DFT results

## InGa3Sn3 in R-3
r²SCAN results
energy of formation: 0.14 eV/atom

## CeAl₂Ge₂ in P3̄m1, trigonal
r²SCAN results
energy of formation: -0.51 eV/atom

## Zr4PdN2 in Cmcm
r²SCAN results
energy of formation: -1.35 eV/atom

## Sr2Au3Sn5 in Ibam
r²SCAN results
energy of formation: -0.52 eV/atom

## Fe₃Am(BO₃)₄ in C2, monoclinic
r2SCAN+U results
energy of formation: -2.42 eV/atom

## C₁₆H₁₂CoN₂O₆ in P2₁/c, monoclinic
r2SCAN+rVV10 results
energy of formation: -0.33 eV/atom

## Rb3SbS3 in P213
r2SCAN+rVV10 results
energy of formation: -1.17 eV/atom

## Sc₂RhAg in P4/mmm, tetragonal
r²SCAN results
energy of formation: -0.61 eV/atom